Simulation summary

Within TASK, Na₃AsSe₄ (I4̄3m, No. 217) is found to have an electron effective mass m* of 0.56 mₑ.
Within DFT-PBEsol, KTlSe₂ (I4/mcm, No. 140) (remark: doubtful) is found to have a total (electronic + ionic) dielectric constant of 13.2.
Within DFT-HSE06, KBa₂BiO (P4/mmm, No. 123) is found to have a calculated smallest valence-to-conduction band gap at the same k-point of 0.729 eV.
In₃GaSe₂S₂ (R3m, No. 160) (+1.5% uniaxial strain parallel to [112̄0]) was studied in rVV10, where its calculated smallest valence-to-conduction band gap at the same k-point equals 0.229 eV.
L12 TiPt₃ (Pm3̄m, No. 221) was studied in MS-PBEl (remark: doubtful), where its average DOS within approximately ±0.2 eV of the Fermi level equals 0.349 states/eV per atom.
PbZn4Te2Se3 (Cm) was studied in HSEsol+SOC, where its electron effective mass m* equals 0.72 mₑ.
Y₂AlInCl₈ (P1̄, No. 2) was studied in evGW@r2SCAN, where its calculated E_g equals 5.03 eV.
Pb3CdS2Se2 (R3m) (+2.4% shear strain between [11-20] and [1-100]) was studied in SG4, where its calculated E_g equals 0.33 eV.
NaAg2BiCl6 (R3) was studied in DFT-PBEsol, where its electron effective mass m* equals 0.98 mₑ.
Cu₂MgIn₂Se₅ (Cm, No. 8) was studied in DFT-r2SCAN, where its volumetric mass density equals 5.166 g/cc, its mean nearest-neighbour distance equals 2.470 Å, its a-axis lattice constant equals 21.50 Å, its b-axis length equals 4.149 Å, its cell length c equals 5.805 Å and its ∠(a, c) of the conventional cell equals 105.6 °.
Within DFT-HSE06, Hf₂GaN (Cm, No. 8) is found to have an average DOS within approximately ±0.4 eV of the Fermi level of 0.276 states/eV per atom.
KCoO2 (P4/nmm) (+1% biaxial strain in the (001) plane) was studied in DFT-PBEsol (remark: not the ground state), where its magnetization M equals 1.00 Bohr magnetons per atom.